MgCd2Se3 in Imm2; r2SCAN+rVV10 (remark: no self-trapped carrier was found); hole self-trapping energy 0.00 eV
Sc4 Se1 Te4(001) slab in I4/m; r2SCAN; work function 3.66 eV
Ag2 Ga1 In1 Te4 in I4̄; r2SCAN+rVV10; bulk modulus 47 GPa
Fe2CuGe2 in Pmma; r2SCAN; shear modulus 73 GPa; Young's modulus 181 GPa
Cl4 In1 Na1(100) slab in Pbcn; r2SCAN+rVV10; surface energy 0.23 J/m2
Sr2AuP in P21/m, Ca on Au's site; a hydrogen-like model (on r2SCAN+rVV10's band mass) (remark: a hydrogen-like estimate); defect's donor level, below the conduction-band bottom 0.01 eV
Mo1 Sc1(001) slab in P4/nmm; RPBE; adsorption energy of H by RPBE -0.618 eV
F1 O3 P1 Sr1(001) slab in P2₁/c; HSE06, as a correction to r2SCAN (remark: about 0.5 eV less on a face of like energy); electron affinity by HSE06 1.03 eV; ionisation energy by HSE06 8.35 eV
Al1 O3 Y1 in Pnma; HSE06; complexity factor of the electrons in HSE06 2.1; electron mass in HSE06, in the lightest direction 1.16 mₑ; electron mass in HSE06, in the heaviest direction 4.12 mₑ; least vertical distance from the electrons' band to the next, near its edge, in HSE06 0.12 eV; assured complexity factor of the electrons in HSE06 2.1; assured density-of-states mass of the electrons in HSE06 3.29 mₑ
BaY2F8 in C2/m; r2SCAN+rVV10; volume 13.8 Å³/atom
Cs2 Np1 O4 in I4/mmm; r2SCAN+U; volume 20.5 Å³/atom
K1 O3 Ta1(001) slab in Pnma; r2SCAN (remark: perhaps lowered by a distortion); surface energy 0.34 J/m2